Calculated properties

[r2SCAN] MoZn (I4/mmm): interband contribution to ε2 at 0.5 eV = 49, interband contribution to ε2 at 0.75 eV = 39, interband contribution to ε2 at 1 eV = 37, interband contribution to ε2 at 1.25 eV = 32, interband contribution to ε2 at 1.5 eV = 30, interband contribution to ε2 at 2 eV = 24
[r2SCAN] NbWMo4 (Cmmm): interband contribution to ε2 at 0.5 eV = 39, interband contribution to ε2 at 0.75 eV = 22, interband contribution to ε2 at 1 eV = 26, interband contribution to ε2 at 1.25 eV = 31, interband contribution to ε2 at 1.5 eV = 32, interband contribution to ε2 at 2 eV = 26
[r2SCAN] BaLaIn2Sn2 (P-3m1): interband contribution to ε2 at 0.5 eV = 3.8, interband contribution to ε2 at 0.75 eV = 3.8, interband contribution to ε2 at 1 eV = 12, interband contribution to ε2 at 1.25 eV = 15, interband contribution to ε2 at 1.5 eV = 17, interband contribution to ε2 at 2 eV = 18
[r2SCAN] Ca2LaNi4Ga2 (C2/m): interband contribution to ε2 at 3 eV = 9.1, interband contribution to ε2 at 5 eV = 4.8
[r2SCAN] Mg6GaAl2 (C2/c): interband contribution to ε2 at 0.5 eV = 171, interband contribution to ε2 at 0.75 eV = 124, interband contribution to ε2 at 1 eV = 86, interband contribution to ε2 at 1.25 eV = 55, interband contribution to ε2 at 1.5 eV = 40, interband contribution to ε2 at 2 eV = 20
[r2SCAN] FePt2 (Cmcm): interband contribution to ε2 at 0.5 eV = 85, interband contribution to ε2 at 0.75 eV = 49, interband contribution to ε2 at 1 eV = 42, interband contribution to ε2 at 1.25 eV = 39, interband contribution to ε2 at 1.5 eV = 38, interband contribution to ε2 at 2 eV = 32
[r2SCAN] Y3Sc2Ag3 (Immm): interband contribution to ε2 at 0.5 eV = 68, interband contribution to ε2 at 0.75 eV = 52, interband contribution to ε2 at 1 eV = 35, interband contribution to ε2 at 1.25 eV = 21, interband contribution to ε2 at 1.5 eV = 13, interband contribution to ε2 at 2 eV = 11
[r2SCAN] Fe3Pt (R-3m): interband contribution to ε2 at 0.5 eV = 52, interband contribution to ε2 at 0.75 eV = 38, interband contribution to ε2 at 1 eV = 29, interband contribution to ε2 at 1.25 eV = 23, interband contribution to ε2 at 1.5 eV = 19, interband contribution to ε2 at 2 eV = 19
[r2SCAN] Mg3GeN (Pm-3m): interband contribution to ε2 at 3 eV = 4.7, interband contribution to ε2 at 5 eV = 10
[r2SCAN] Ca6Ag5Au (Cmmm): interband contribution to ε2 at 0.5 eV = 9.5, interband contribution to ε2 at 0.75 eV = 3.5, interband contribution to ε2 at 1 eV = 3.3, interband contribution to ε2 at 1.25 eV = 5.0, interband contribution to ε2 at 1.5 eV = 6.3, interband contribution to ε2 at 2 eV = 8.2
[r2SCAN+rVV10] NiVTe (P-3m1): interband contribution to ε2 at 3 eV = 10, interband contribution to ε2 at 5 eV = 7.6
[r2SCAN+rVV10] ZrP2Se (Pm): interband contribution to ε2 at 3 eV = 12, interband contribution to ε2 at 5 eV = 12
[r2SCAN] Pt2Cu9Au (P4/mmm): interband contribution to ε2 at 3 eV = 9.4, interband contribution to ε2 at 5 eV = 4.9
[r2SCAN] Ti5Ru6Ga (Immm): interband contribution to ε2 at 3 eV = 29, interband contribution to ε2 at 5 eV = 13
[r2SCAN] Y3HfRu4 (R-3m): interband contribution to ε2 at 0.5 eV = 38, interband contribution to ε2 at 0.75 eV = 16, interband contribution to ε2 at 1 eV = 7.7, interband contribution to ε2 at 1.25 eV = 10, interband contribution to ε2 at 1.5 eV = 11, interband contribution to ε2 at 2 eV = 15
[r2SCAN] L12 TmAl3: interband contribution to ε2 at 0.5 eV = 4.5, interband contribution to ε2 at 0.75 eV = 6.8, interband contribution to ε2 at 1 eV = 12, interband contribution to ε2 at 1.25 eV = 16, interband contribution to ε2 at 1.5 eV = 17, interband contribution to ε2 at 2 eV = 34